Calculated properties

r²SCAN + spin-orbit coupling predicts that CrKO8Se2 (C2/m, monoclinic) has an orbital moment of Cr with magnetisation in the [−0.43 0.14 1] direction of -0.028 μB and an orbital moment of Cr with magnetisation in the [1 −0.41 0.57] direction of -0.027 μB.
HSE06 + spin-orbit coupling gives AgBaP (P6_3/mmc, hexagonal) an intrinsic S_cc(600 K) of 3 μV K⁻¹ and an intrinsic S_cc(900 K) of 34 μV K⁻¹.
DFT-r2SCAN gives the 193Ir Mössbauer spectrum of Al4Ir4Sr3 (I-43m, cubic) a quadrupole splitting (QS) at the Ir site of -2.44 mm/s, an electric field gradient (EFG) V_zz at iridium nuclei of -15.8 ×10²¹ V/m² and an EFG asymmetry (Ir) of 0.00.
r²SCAN+U gives CsIrO6Pu (C2/m, monoclinic) an EFG asymmetry (Cs) of 0.32, an electric field gradient (EFG) V_zz at iridium nuclei of -14.3 ×10²¹ V/m² and an EFG asymmetry (Ir) of 0.29.
DFT-HSE06 gives MnNa3Np2Te6 (C2/m, monoclinic) a theoretical VBM–CBM gap of 1.0 eV.
r²SCAN with HSE06 band edges gives Hf on Nb's site in Nb2O5 (P1) (site 1a at 0.94 0.35 0.53, in the growth that favours it most) (remark: further charges may be stable) a formation energy (charge -1, Fermi level at VBM) of 2.70 eV.
r²SCAN+rVV10 gives In2Se3TeZn (P1, triclinic) a √⟨u²⟩ per Cartesian component for Zn at 298 K of 0.126 angstrom, a √⟨u²⟩ per Cartesian component for In at 298 K of 0.119 angstrom, a √⟨u²⟩ per Cartesian component for Te at 298 K of 0.114 angstrom and a √⟨u²⟩ per Cartesian component for Se at 298 K of 0.115 angstrom.
r²SCAN+rVV10 with HSE06 band edges gives Sn replacing Sb in stibioclaudetite (AsO3Sb) (in the growth limit that most favours this defect) a formation energy (charge +1, Fermi level at VBM) of 0.71 eV.
r²SCAN+rVV10 predicts that the 197Au Mössbauer spectrum of Ca5Au2Sb5 (C2/m) has a quadrupole splitting (QS) at the Au site of 3.64 mm/s, an electric field gradient (EFG) V_zz at gold nuclei of 34.3 ×10²¹ V/m² and an EFG asymmetry (Au) of 0.05.
DFT-HSE06 gives Ba2IrO6Pt (C2/m, monoclinic) a theoretical VBM–CBM gap of 1.1 eV.
DFT-r2SCAN predicts that Au3SrZn2 (P6/mmm, hexagonal) has an absolute value of eQV_zz/h at the gold nucleus of 179 MHz and an Au NQR frequency ν_NQR (highest line) of 96.6 MHz.
DFT-r2SCAN predicts that AlCoGaIr (P4mm, tetragonal) has an absolute value of eQV_zz/h at the iridium nucleus of 48.1 MHz and an Ir NQR frequency ν_NQR (highest line) of 24.1 MHz.
DFT-r2SCAN gives RbPtPb (C2/m) an electric field gradient (EFG) V_zz at platinum nuclei of 15.7 ×10²¹ V/m² and an EFG asymmetry (Pt) of 0.54.
DFT-r2SCAN predicts that Ag2AuAsS4 (I-4) has an electric field gradient (EFG) V_zz at gold nuclei of -5.29 ×10²¹ V/m², an EFG asymmetry (Au) of 0.00, an absolute value of eQV_zz/h at the gold nucleus of 69.9 MHz and an Au NQR frequency ν_NQR (highest line) of 35.0 MHz.
DFT-r2SCAN predicts that Ti4IrAg (P4/mmm) has an electric field gradient (EFG) V_zz at iridium nuclei of -6.62 ×10²¹ V/m², an EFG asymmetry (Ir) of 0.00, an absolute value of eQV_zz/h at the iridium nucleus of 131 MHz and an Ir NQR frequency ν_NQR (highest line) of 65.3 MHz.
DFT-r2SCAN gives Sc2FePt3Si4 (P-4m2) an EFG asymmetry (Fe) of 0.38.